crystal & system & functional & remark & energy of the transition state relative to the gas-phase reactant [eV] \\
\hline
the reaction CH3OH* → CH2OH* + H* on Mo(321) precovered with 1.2 PhEt per nm² & 1.67 nm² cell, PhEt: ethylbenzene & r2SCAN+rVV10//rev-vdW-DF2 & the same calculation in rev-vdW-DF2 missed its lab check on clean surfaces' barriers; any barrier to entering the layer is left out & -0.37 \\
reaction Ru(MeCp)2* → Ru(cyclo[C(CH2)CHCHCHCH])(MeCp)* + H* on Ru(0001) precovered with 7.5 CO per nm² & 1.59 nm² cell & optB88-vdW//rev-vdW-DF2 & the same calculation in rev-vdW-DF2 missed its lab check on clean surfaces' barriers; any barrier to entering the layer is left out & -1.10 \\